Computed values

r2SCAN+rVV10 gives h-BN-like ZnO with 25% Be substitution on the cation sublattice, layers constrained to be planar (ε_xx = ε_yy = +3% referred to the wurtzite phase's (0001) plane, one SQS realization, Zn36Be12O48) a volume per cation site of 20.61 Å³, a c/a ratio of 1.478 and a mean in-plane stress (positive if tensile) of -1.5 GPa.
r2SCAN+rVV10 predicts that Gd-substituted polar orthorhombic HfO2 with Gd on 6.25% of cation sites and 1.56% of the O sites vacant to compensate it ((001) thin film, in-plane biaxial strain -3%, one Hf30Gd2O63 quasirandom supercell, homogeneous ferroelectric switching along the polar/spacer layer-exchange path) (remark: 4f levels left out) has a volume per cation site (at the transition state) of 32.15 Å³ and a computed band gap (at the transition state) of 4.13 eV.
r2SCAN+rVV10 gives polar orthorhombic (Pca21) Hf0.5Zr0.5O2 with uncompensated vacancies on 3.12% of the O sites ((111) film at +2% biaxial strain, one quasi-random Hf16Zr16O62 cell, uniform polarization reversal through the tetragonal structure) (remark: the tetragonal structure is distorted) a volume per cation site (at the transition state) of 33.98 Å³ and a computed band gap (at the transition state) of 1.32 eV.
r2SCAN+rVV10 gives Al-substituted polar orthorhombic ZrO2 with Al on 12.5% of cation sites and 3.12% of the O sites vacant to compensate it (film constrained in plane to the (111) net of the polar phase, biaxially strained by 0%, own lowest-energy orientation, alloy modeled by one Zr28Al4O62 SQS) (remark: the best-oriented polar phase is strongly distorted) a volume per cation site of 33.34 Å³ and a mean in-plane stress (positive if tensile) of -0.2 GPa.
r2SCAN+rVV10 predicts that cation-codoped polar orthorhombic ZrO2 containing La (6.25% of cation sites) and Ta (6.25% of cation sites) ((001) thin film, in-plane biaxial strain 0%, one Zr28La2Ta2O64 quasirandom supercell, homogeneous ferroelectric switching along the polar/spacer layer-exchange path) has a volume per cation site (at the transition state) of 34.51 Å³ and a computed band gap (at the transition state) of 4.35 eV.
r2SCAN+rVV10 predicts that Ga-substituted polar orthorhombic Hf0.75Zr0.25O2 with Ga on 12.5% of cation sites and 3.12% of the O sites vacant to compensate it (fully relaxed Hf21Zr7Ga4O62 supercell, one special quasi-random structure) has a volume per cation site of 33.15 Å³ and a mean polar displacement of the anions from their fluorite sites of 0.235 Å.
r2SCAN+rVV10 gives B3 (zinc blende) ZnO containing 4.17 at.% substitutional Na (cation-site basis) and 2.08% compensating V_O (O-site basis) (fully relaxed Zn46Na2O47 supercell, one special quasi-random structure) a volume per cation site of 23.71 Å³.
r2SCAN+rVV10 predicts that sphalerite-structure GaN:(Mg,Sn) with 4.17 at.% Mg and 4.17 at.% Sn relative to all cations (fully relaxed Ga44Mg2Sn2N48 supercell, one special quasi-random structure) has a volume per cation site of 23.02 Å³.
r2SCAN+rVV10 predicts that wz-GaN with a cation-site Gd concentration of 33.3% ((0001) film under +1% biaxial strain, one quasirandom Ga32Gd16N48 supercell, lowest of the unconstrained polarization-reversal paths found, 48 f.u. reversed) (remark: 4f levels left out) has a volume per cation site (at the transition state) of 27.59 Å³, a c/a ratio (at the transition state) of 1.567 and a computed band gap (at the transition state) of 1.81 eV.
r2SCAN+rVV10 gives Li-Si co-doped h-BN-like GaN (12.5% Li, 25% Si of cation sites), constrained to be planar (fully relaxed Ga30Si12Li6N48 supercell, one special quasi-random structure) a volume per cation site of 20.78 Å³ and a c/a ratio of 1.348.
r2SCAN+rVV10 predicts that antipolar orthorhombic (Pbca) Hf0.5Zr0.5O2 with Be on 3.12% of the cation sites and compensating vacancies on 1.56% of the O sites (clamped to the polar phase's (001) plane at -2% biaxial strain, in its own lowest orientation, one quasi-random Zr16Hf15BeO63 cell) has a volume per cation site of 33.32 Å³ and a mean in-plane stress (positive if tensile) of 0.2 GPa.
r2SCAN+rVV10 predicts that wz-BeO with a cation-site Mg concentration of 41.7% (fully relaxed, one Be28Mg20O48 SQS, uniform switching through the layered hexagonal (P6_3/mmc) structure) has a volume per cation site (at the transition state) of 17.71 Å³, a c/a ratio (at the transition state) of 1.434 and a computed band gap (at the transition state) of 4.92 eV.